We ran HSE06-D3(BJ)//r2SCAN+rVV10 on the reaction O-H* + BCl3 → O-BCl2* + HCl (first ligand exchange) on a-InGaZnO$_4$ (6.9 OH/nm²) (1.16 nm² surface cell) (remark: not checked against measurements; one patch of a glass that a learned potential made) and found that its reaction energy at the best site found, after byproduct desorption and relative to the separated reactants is -1.35 eV.
When MeNH2 adsorbed on bare Ir(111) (not dissociated, surface concentration 0.98E14 cm-2) is calculated with r2SCAN+rVV10, the d$_{min}$(N_ads-Ir_surf) is 2.15 Å, the largest Δd(C-N) on adsorption is 0.015 Å, the largest Δd(C-H) on adsorption is -0.008 Å and the largest Δd(N-H) on adsorption is 0.006 Å.
We ran CCSD(T)//ωB97X-D3(BJ) on gaseous (SiH2O)3 (name: cyclotrisiloxane) and found that its vertical ionization potential is 11.05 eV and its adiabatic IE is 10.62 eV.
We ran rev-vdW-DF2 on solid Ta(acac)(OMe)4 (crystalline molecular solid, Pbca phase, Z = 8 per primitive cell) (remark: this method missed its lab check on differences between like compounds; this functional's sublimation energies depend on the pseudopotentials) and found that its electronic energy change on sublimation (no vibrational terms) is 127.4 kJ mol⁻¹, its ΔH$_{sub}$(298 K) estimated as ΔE$_{static}$ − 2RT is 122.4 kJ mol⁻¹, its intermolecular cohesive energy (molecules fixed in their crystal conformation) is 133.0 kJ mol⁻¹ and its single-molecule energy change on optimisation in vacuo from the solid-state geometry is -5.7 kJ mol⁻¹.
We ran r2SCAN+rVV10 on an antiparallel bilayer of MoSe2 with its upper layer shifted 5/12 of the cell's long diagonal from AbA AcA stacking (sites lettered from the bottom, anions in capitals, AbA BaB is at 1/3) (remark: not checked against measurements) and found that its relative stacking energy (AbA BaB set to zero) is 10.45 meV per unit cell and its interlayer separation measured between the facing planes of atoms is 3.317 Å.
We ran ωB97X-D3(BJ) on the transition state of the gas-phase protolysis Al(CH3CH(CH3)O)(CH3)2 + HCl → Al(CH3CH(CH3)O)(CH3)Cl + CH4 (singlet path) and found that its Al-C distance (breaking bond) is 2.04 Å, its MBO of the breaking Al–C bond is 0.84, its H-Cl distance (breaking bond) is 1.42 Å, its MBO of the breaking H–Cl bond is 0.65, its length of the forming Al–Cl bond is 2.50 Å and its Mayer bond order of the forming Al-Cl bond is 0.43.
We ran CCSD(T)//PBE0-D3(BJ) on the gas-phase reaction PCl2(OtBu) → PCl2 + OtBu (remark: not checked against measurements) and found that its bond dissociation enthalpy, ΔH_298 is 361.6 kJ mol⁻¹.
When the reaction RhO(acac)* → Rh(acac)* + O* on Rh(111) (acac: acetylacetonate) is calculated with RPBE//rev-vdW-DF2, the activation barrier relative to the adsorbed reactant is 0.49 eV.
We ran GGA-PBEsol on the asymmetric 29° grain boundary (3 -1 0)/(-1 1 0) in δ-Ni2Si (remark: not checked against measurements; may depend on the cell's size) and found that its γ$_{GB}$ is 1.02 J/m^2.
When P$_{In}$ in InP (indium phosphide) (charge +2, Td symmetry, local vibrational mode: the 2nd highest of 2 found about its light atoms, mostly of atoms other than the defect's P, 3-fold degenerate, in a phonon gap) is calculated with r²SCAN (remark: its lab check passed, but had no case like this; further local modes may be missing), the ν$_{harm}$ is 258 1/cm and the harmonic vibrational frequency (64-site supercell, single k-point) is 257 1/cm.
When the reaction O-H* + Ge2H6 → O-GeH2(GeH3)* + H2 on methylated amorphous SiO$_2$ with 2.8 Si-CH$_3$/nm² and 1.4 OH/nm² (model of SiOCH) (1.45 nm² surface unit cell) is calculated with HSE06-D3(BJ)//r2SCAN+rVV10 (remark: r2SCAN+rVV10 missed its lab check on barriers; one patch of a glass that a learned potential made; the slab may have a lower form), the activation energy E$_a$ referenced to the adsorbed state is 2.06 eV and the TS energy relative to separated reactants is 1.46 eV.
We ran harmonic transition-state theory on r2SCAN+rVV10//rev-vdW-DF2 on the CH$_3$C(CH$_2$)CH$_3$ + O → CH$_3$C(CH$_2$)CH$_2$ + OH reaction with all species adsorbed on W(110) (remark: the same calculation in rev-vdW-DF2 missed its lab check on barriers) and found that its 200 °C forward rate constant per site at unit coverages, log10(k/s⁻¹) is -1.1, its 300 °C forward rate constant per site at unit coverages, log10(k/s⁻¹) is 1.2, its 400 °C forward rate constant per site at unit coverages, log10(k/s⁻¹) is 2.9 and its log10 k$_b$ (s⁻¹ per site, unit coverages) at 300 °C is 3.8.